Calculations on Rh3Ru4Ti (#25) with MS0 (remark: doubtful: it includes the strain energy of another functional's geometry) yield a formation energy of -0.17 eV/atom.

Calculations on SnSi2Se6 (C2/c) with M06-SX yield a calculated band gap of 2.51 eV.

With DFT (PBEsol), we obtain for LiCd2GaSe4 (#121) an elastic Debye temperature of 202.5 K.

Calculations on ScSb3Se4Te2 (#8) with DFT-LDA yield a mean electron effective mass of 0.23 m_e.

With hybrid DFT (HSE06), we obtain for a (100) film of CrP2 (about 7 Å thick, with Mo for the outermost Cr) a calculated band gap of 0.00 eV.

With r2SCAN+rVV10, we obtain for CoGa2Al6 (#189) a volume of 15.5 Å³/atom.

Calculations on a Ni substitutional on Cu (Ni_Cu) in CaCuAs (#157) (1/9 substitution) with DFT-LDA (remark: doubtful) yield a net spin moment of the cell of 0.479 μB and a largest spin moment on one atom of 0.238 μB.

Calculations on the (110) surface of KLiZnTe2 (C2/m) (8.3 Å film) with hybrid DFT (HSE06) yield a calculated band gap of 2.84 eV.

With DFT (r2SCAN), we obtain for a Si substitutional on Cr (Si_Cr) in rock-salt chromium nitride (#225) (1/16 substitution) (remark: not the ground state; doubtful) a net spin moment of the cell of 44.42 μB.

With r2SCAN+SOC, we obtain for a Zr2ZnN(001) slab (#63) (6.6-Å-thick slab) (remark: doubtful: it includes the strain energy of another functional's geometry) a surface energy of 1.72 J/m2.

With WC, we obtain for CoNiPt2 (P-1) a density of states within about 0.4 eV of the Fermi level of 1.236 states/eV per atom, a spin polarisation near the Fermi level of -51.73 % and a largest spin moment on one atom of 1.895 μB.

Calculations on YZrSb (#139) with hybrid DFT (HSE06) yield a density of states within about 0.4 eV of the Fermi level of 0.801 states/eV per atom.

With optB88-vdW, we obtain for Hf2Nb3C2N3 (#12) a density of states within about 0.2 eV of the Fermi level of 0.356 states/eV per atom.

Calculations on MgAl2SnO6 (#146) with DFT (r2SCAN) (remark: doubtful) yield a hole mass (harmonic mean over directions) of 1.808 m_e.

With r2SCAN+SOC, we obtain for a Hf substitutional on Sc (Hf_Sc) (next to 10 In and 2 Sc) in Sc3In7 (#2) (1/9 substitution) (remark: doubtful: it includes the strain energy of another functional's geometry) a substitution energy of 0.74 eV.

Calculations on Ga8N (#139) with DFT (PBEsol) yield a density of states within about 0.4 eV of the Fermi level of 0.361 states/eV per atom.

With HSE03+SOC, we obtain for Li2HgHF6 (#12) a calculated band gap of 0.00 eV.

With DFT (PBEsol), we obtain for Cs4RbCuSb2 (#166) a mean electron effective mass of 0.20 m_e.

Calculations on a Se substitutional on I (Se_I) (site 1 of 3) in CsRb4I5 (#71) (1/15 substitution) with hybrid DFT (HSE06) (remark: doubtful: two programs disagree under PBEsol) yield a largest spin moment on one atom of 0.867 μB.

With DFT (PBEsol), we obtain for a neutral La-on-Cu antisite defect (La_Cu) in LaPt3Cu2 (#191) (36-atom simulation cell) a density of states within about 0.4 eV of the Fermi level of 0.477 states/eV per atom.

With DFT (PBEsol), we obtain for a WMoGe4(110) slab (#123) (9.3-Å-thick slab) a surface energy of 1.93 J/m2.

Calculations on a P substitutional on N (P_N) (site 2 of 8) in InAl7N8 (#6) (1/16 substitution) with MACE-MPA-0 (machine-learned potential) yield a substitution energy of 2.62 eV.

With r2SCAN+D3(BJ)-ATM, we obtain for a LuCuO3(100) slab (#62) (12.2-Å-thick slab) a surface energy of 1.38 J/m2.

Calculations on Fe substituting for Rh in HfZrMoRh (F-43m) (1 in 8) with DFT (r2SCAN) yield a density of states within about 0.4 eV of the Fermi level of 0.718 states/eV per atom, a spin polarisation near the Fermi level of -15.68 %, a net spin moment of the cell of 3.801 μB and a largest spin moment on one atom of 3.067 μB.

With HSE12+SOC, we obtain for AuCuIn4 (P4/mmm) a volume of 22.2 Å³/atom.

With DFT (r2SCAN), we obtain for a neutral vacant Ge site (Va_Ge) in SnGeSe4 (#112) (24-atom supercell, elemental reference states) a formation energy of 1.49 eV.

With optB88-vdW, we obtain for an Ir5Co4(110) slab (#139) (11.0-Å-thick slab) (remark: not the ground state) a net magnetic moment of 0.70 μB/atom.

With DFT (r2SCAN), we obtain for the (110) surface of ZrTi4Mn (C2/m) (7.8 Å film) a mean distance to the nearest neighbour of 2.436 Å, a distance between the film's outermost nuclei of 6.162 Å and a shortest distance between two atoms of 2.214 Å.

Calculations on TaIr2Cu (P4/mmm) with DFT (r2SCAN) yield a lattice constant a of 3.998 Å and a lattice constant c of 3.591 Å.

With hybrid DFT (HSE06), we obtain for Au substituting for Co in CoCuIn (Cmcm) (1 in 8) a density of states within about 0.4 eV of the Fermi level of 0.261 states/eV per atom, a spin polarisation near the Fermi level of -2.80 %, a net spin moment of the cell of 1.698 μB and a largest spin moment on one atom of 1.984 μB.

With DFT (PBEsol), we obtain for BaSr3Bi2S (I4mm) a hole mass (harmonic mean over directions) of 0.199 m_e.

With r2SCAN+SOC, we obtain for a neutral vacant Zr site (Va_Zr) in Sr2ZrAlO6 (#225) (40-atom simulation cell) a density of states within about 0.4 eV of the Fermi level of 0.809 states/eV per atom.